DFT results

elementary step SiHCl3* → SiCl3* + H* on the Si termination of tetragonal WSi2(112) at 12.9 nm⁻² O precoverage, slab cell with a surface area of 1.24 nm²; RPBE//rev-vdW-DF2 (remark: the surface itself rearranges; may include a further rebuilding of the surface; the reactant is unbound in this method, so this means little); activation barrier from the adsorbed reactant 1.56 eV
N2H4* → NH2NH* + H* on Mo(321) already carrying 7.2 × 10¹⁴ Cl adatoms/cm², slab cell with a surface area of 1.11 nm²; rev-vdW-DF2 (remark: this method missed its lab check on clean surfaces' barriers); activation barrier from the adsorbed reactant 0.64 eV; reverse activation barrier from the separately adsorbed products 1.20 eV; energy of the transition state less that on the clean surface, both relative to the gas 0.13 eV